Calculated properties

MACE-MPA-0 (machine-learned potential) run on monoclinic Ni6Co3Ru2Fe (Cm) finished: transverse speed of sound in a polycrystal = 3.242 km/s, elastic Debye temperature = 475.4 K
PET-MAD-S 1.6 (machine-learned potential) run on cubic ordered Si0.375Ge0.625 (P-43m) finished: transverse speed of sound in a polycrystal = 3.244 km/s, elastic Debye temperature = 384.1 K
SevenNet-l3i5 (machine-learned potential) run on tetragonal Zn4TeSe2S (P-42m) finished: transverse speed of sound in a polycrystal = 2.021 km/s, elastic Debye temperature = 233.6 K
PET-MAD-S 1.6 (machine-learned potential) run on Cd2InGa3S8 (C2) finished: transverse speed of sound in a polycrystal = 2.207 km/s, elastic Debye temperature = 254.6 K
DFT-PBE run on TiTaW2 (Cmm2) finished: transverse speed of sound in a polycrystal = 2.173 km/s, elastic Debye temperature = 284.5 K
SevenNet-l3i5 (machine-learned potential) run on Li4MnVCo2P4 (I-42m) finished: transverse speed of sound in a polycrystal = 3.290 km/s, elastic Debye temperature = 454.4 K
DFT-PBEsol run on SnGeSi4 (Imm2) finished: transverse speed of sound in a polycrystal = 3.663 km/s, elastic Debye temperature = 427.6 K
DFT-PBEsol run on AlInGa2O6 (R3) finished: transverse speed of sound in a polycrystal = 3.809 km/s, elastic Debye temperature = 586.1 K
SevenNet-l3i5 (machine-learned potential) run on rhombohedral GaY3O6 (R3) finished: transverse speed of sound in a polycrystal = 3.261 km/s, elastic Debye temperature = 456.3 K
DFT-PBEsol run on tetragonal BiAgCs2I5Br (I4mm) finished: transverse speed of sound in a polycrystal = 1.287 km/s, elastic Debye temperature = 124.4 K
PET-OMat-S (machine-learned potential) run on monoclinic VNbAg6O8 (C2) finished: transverse speed of sound in a polycrystal = 1.407 km/s, elastic Debye temperature = 188.6 K
rigid-ion Morse (force field) run on monoclinic TiZr2Si3O12 (P2) finished: transverse speed of sound in a polycrystal = 2.315 km/s, elastic Debye temperature = 308.9 K